DFT results

compound & space group & case & functional & result \\
\hline
ScTi2V & Pmm2 & on the lattice of ScHf2V & PBE & N(E) within ~0.2 eV of E$_F$ 1.385 states/eV per atom; Fermi-surface average of v$_F$ 1.715 10⁵ m/s; spin polarisation near the Fermi level 12.81 %; maximum atom-resolved spin moment 1.607 μB \\
VAlO$_3$ & R32 & +2% uniaxial deformation along [11$\bar{2}$0] & MACE-MPA-0 (machine-learned potential) & ΔE vs. the undeformed cell 2.641 meV per atom; stress along the uniaxial loading direction (positive for tension) 4.408 GPa \\
Ba$_3$ZnP$_2$S & P4/mmm & - & r2SCAN & average electron effective mass 0.44 mₑ \\
Ba$_2$ZrTiO$_6$ & I4mm & using the Pb$_2$ZrTiO$_6$ cell parameters & PBEsol & mean nearest-neighbour distance 2.149 Å; mean distance d$_{avg}$ of the 8 nearest atoms from the Ba site 2.858 Å \\